DFT results

DFT-PBEsol predicts that H at the O position (H<sub>O</sub>) (site 1 of 4) in orthorhombic TaVO<sub>5</sub> in Pnma, no. 62 (1 in 20) has a computed largest spacing between adjacent energy levels near the Fermi level of 2.098 eV and a computed E<sub>gap</sub> (HOMO-LUMO) of 0.000 eV.
r2SCAN+D3(BJ)-ATM predicts that a neutral Al monovacancy (VAl) in tetragonal Ga<sub>2</sub>AlPSb<sub>2</sub> in I-4m2, no. 119 (30-atom cell) has a computed largest spacing between adjacent energy levels near the Fermi level of 0.454 eV and a computed E<sub>gap</sub> (HOMO-LUMO) of 0.000 eV.
AM05 predicts that HfZr3O8 in C222 has a computed largest spacing between adjacent energy levels near the Fermi level of 3.879 eV and a computed E<sub>gap</sub> (HOMO-LUMO) of 3.879 eV.
DFT-HSE06 predicts that a neutral Ga interstitial in Ga6PAs4Sb in Cm (36-atom cell) has a computed largest spacing between adjacent energy levels near the Fermi level of 0.810 eV and a computed E<sub>gap</sub> (HOMO-LUMO) of 0.000 eV.